{"compound": "Sr2Pt2Cd", "space_group": "#71", "method": "OFR2", "density of states within about 0.2 eV of the Fermi level [states/eV per atom]": 0.437}
{"compound": "Y2ZrAs3", "space_group": "#139", "method": "DFT (LDA)", "density of states within about 0.2 eV of the Fermi level [states/eV per atom]": 0.285}
{"compound": "CaMgAgLa", "space_group": "#216", "method": "WC", "density of states within about 0.2 eV of the Fermi level [states/eV per atom]": 0.764, "mean Fermi velocity [10⁵ m/s]": 3.502}
{"compound": "TiSi4C5", "space_group": "#8", "method": "hybrid DFT (HSE06)", "density of states within about 0.2 eV of the Fermi level [states/eV per atom]": 0.200}